Calculated properties

Calculations on OSe$_{4}$Sr$_{5}$ in I4 with r2SCAN+rVV10 yield a cell volume per atom of 28 A^3/atom.

With r2SCAN+U, we obtain for As2CrCsO7 in P21/c, no. 14 a per-atom electron population of the occupied Cs(5p) states of 6.0, a centroid of the occupied Cs 5p PDOS (E$_{VBM}$ = 0) of -6.36 eV, a per-atom electron population of the occupied Cr(3d) states of 4.0, a centroid of the occupied Cr 3d PDOS (E$_{VBM}$ = 0) of -2.17 eV, a per-atom electron population of the occupied As(4s) states of 0.5 and a centroid of the occupied As 4s PDOS (E$_{VBM}$ = 0) of -9.46 eV.

Calculations on Ga$_{2}$La$_{6}$Y in C2/m with r2SCAN meta-GGA yield a net magnetic moment μ of 0.0 μ_B/atom.

With r2SCAN meta-GGA, we obtain for Ag3F12LiRb2 in R-3, no. 148 a theoretical energy band gap of 2.0 eV.

With r2SCAN+rVV10, we obtain for Au$_{4}$Bi$_{4}$Sr$_{3}$ in Immm an optical dielectric constant (real part, 633 nm) of 6.0 and an ε″(633 nm) of 17.

With r2SCAN+rVV10, we obtain for Cs(C$_{2}$HO$_{4}$)(C$_{2}$H$_{2}$O$_{4}$)·2H$_{2}$O in P$\bar{1}$ a stiffness matrix element C$_{11}$ of 27.3 GPa, a stiffness matrix element C$_{12}$ of 16.0 GPa, a stiffness matrix element C$_{13}$ of 16.3 GPa, a stiffness matrix element C$_{22}$ of 50.9 GPa, a stiffness matrix element C$_{23}$ of 22.9 GPa and a stiffness matrix element C$_{33}$ of 49.1 GPa.

With HSE06 hybrid DFT, we obtain for C12H8N2O5 in C2/c a theoretical E$_{g}$^dir of 2.94 eV and a theoretical band-gap energy (incl. SOC) of 2.94 eV.

Calculations on AuHK in C2/m with r2SCAN meta-GGA yield a mean atoms-in-molecules (AIM) basin volume for K of 22.2 Å3, a mean atoms-in-molecules (AIM) basin volume for Au of 37.5 Å3 and a mean atoms-in-molecules (AIM) basin volume for H of 11.5 Å3.

With r2SCAN meta-GGA, we obtain for Ag$_{2}$Cu$_{2}$S$_{4}$Ti in I$\bar{4}$2m an electron effective mass for density of states calculations of 4.0 mₑ, an electron effective density of states (Nc) at room temperature of 2e+20 cm⁻³, a spacing of the two lowest CBs of 0.00 eV, a hole effective mass m$_{h}$* of 1.4 mₑ, a density-of-states mass m$_{d}$* for holes of 2.8 mₑ and an effective DOS N$_{v}$ (T = 300 K) of 1.2e+20 cm⁻³.

Calculations on Ba4In3Si in Pmm2 with r2SCAN meta-GGA yield a per-atom electron population of the occupied Ba(5p) states of 6.0, an occupied Ba 5p band center relative to the Fermi level of -14.20 eV, a per-atom electron population of the occupied In(5s) states of 1.5, an occupied In 5s band center relative to the Fermi level of -5.14 eV, a per-atom electron population of the occupied In(5p) states of 2.8 and an occupied In 5p band center relative to the Fermi level of -1.47 eV.

With HSE06 hybrid DFT, we obtain for Al$_{2}$B$_{2}$O$_{7}$Sr in R$\bar{3}$c a theoretical energy band gap of 6.4 eV.

Calculations on Au$_{2}$InRh in P4/mmm with r2SCAN meta-GGA yield a DOS(E$_{F}$) of 0.22 per eV per atom.

Calculations on MgGeN2 in Cm with r2SCAN meta-GGA yield a hole effective mass along the b axis of 0.49 mₑ and a m* of holes at 2° from the a-axis of 14 mₑ.

Calculations on Mn$_{5}$O$_{8}$ in C2/m with r2SCAN+U yield a per-atom electron population of the occupied Mn(3d) states of 4.9, a centroid of the occupied Mn 3d PDOS (E$_{VBM}$ = 0) of -3.59 eV, a per-atom electron population of the occupied O(2p) states of 5.0 and a centroid of the occupied O 2p PDOS (E$_{VBM}$ = 0) of -3.79 eV.

With r2SCAN meta-GGA, we obtain for K$_{3}$Mg$_{2}$NpS$_{6}$ in C2/m an energy separation to the next valence band of the same spin of 0.12 eV.

Calculations on CrFeRh$_{6}$ in P4/mmm with r2SCAN meta-GGA yield an imaginary part of the interband dielectric function at 3 eV of 18 and an imaginary part of the interband dielectric function at 5 eV of 4.8.

With r2SCAN meta-GGA, we obtain for YFeSi2 in P21/m a formation enthalpy of -0.6 eV atom⁻¹.

With r2SCAN meta-GGA, we obtain for InMgN$_{2}$Ti$_{4}$ in P$\bar{6}$m2 a formation enthalpy of -1.1 eV atom⁻¹.

Calculations on Ru$_{5}$Sc$_{2}$Si$_{2}$W in P4/mbm with r2SCAN meta-GGA yield a G of 119 GPa, an E of 305 GPa, a Poisson's ratio of 0.28, a density of 9.21 g/cm3, a hydrostatic bulk modulus of 228 GPa and a universal elastic anisotropy index of 0.09.

With r2SCAN meta-GGA, we obtain for AuMo$_{2}$Ta$_{3}$ in P4/mmm a cell volume per atom of 17 A^3/atom.

Calculations on Al$_{3}$Au$_{3}$Y in P2$_{1}$/m with r2SCAN meta-GGA yield an electric field gradient V$_{zz}$ at Y of 4.98 ×10²¹ V/m² and an EFG asymmetry parameter η at the Y site of 0.82.

With r2SCAN meta-GGA, we obtain for CsGeH$_{3}$ in Pnma an electric field gradient V$_{zz}$ at Cs of -0.98 ×10²¹ V/m², an EFG asymmetry parameter η at the Cs site of 0.20, a modulus of the cesium nuclear quadrupole coupling e²Qq/h of 0.081 MHz, a highest Cs NQR frequency of 0.017 MHz, an electric field gradient V$_{zz}$ at Ge of -14.5 ×10²¹ V/m² and an EFG asymmetry parameter η at the Ge site of 0.09.

With r2SCAN meta-GGA, we obtain for InMgZr$_{6}$ in P4/mmm a per-atom electron population of the occupied Zr(4d) states of 3.2, an occupied Zr 4d band center relative to the Fermi level of -1.28 eV, a per-atom electron population of the occupied In(5s) states of 1.1, an occupied In 5s band center relative to the Fermi level of -6.19 eV, a per-atom electron population of the occupied In(5p) states of 2.6 and an occupied In 5p band center relative to the Fermi level of -2.22 eV.

With r2SCAN meta-GGA, we obtain for Pd$_{5}$Pt$_{6}$Sc in Immm a spectral reflectance R(λ) at 450 nm of 64 %, a spectral reflectance R(λ) at 550 nm of 65 %, a spectral reflectance R(λ) at 633 nm of 72 % and a spectral reflectance R(λ) at 650 nm of 73 %.